Simulation summary

According to r²SCAN+rVV10, C15H10CsNO4 (P21) has an elastic shear modulus of 6.1 GPa, an E-modulus of 16.2 GPa, a transverse contraction ratio of 0.34, a density ρ of 2.13 g/cm3, a bulk modulus −V(∂P/∂V) of 15.2 GPa and an elastic anisotropy (universal index) of 3.4.

According to r²SCAN shifted to the HSE06 gap, monoclinic Al2ZnSe2S2 (No. 6) has a direct absorption onset at α = 1 μm⁻¹ of 3.81 eV, a calculated E_onset − Eg of 0.80 eV, a direct absorption onset at α = 10 μm⁻¹ of 4.44 eV, a direct absorption coefficient at 589 nm of 0.00 per μm and a η_max of an ideal 0.5 μm thick solar cell (direct transitions only) of 0.9 %.

At the r2SCAN meta-GGA level, monoclinic AgLaGe2S6 (No. 15) shows an electron effective mass me* at 24° to [101] of 0.52 mₑ, a conduction-band effective mass along b of 0.78 mₑ and an electron effective mass me* at 13° to [10−1] of 4.5 mₑ.

According to r2SCAN meta-GGA, orthorhombic Ga2CuNiSr2 (No. 72) has a Ga-site Vzz of 3.56 ×10²¹ V/m², an asymmetry parameter of the electric field gradient at Ga of 0.15, a modulus of the gallium nuclear quadrupole coupling e²Qq/h of 14.7 MHz and a highest zero-field quadrupole resonance frequency of the Ga nuclei of 7.39 MHz.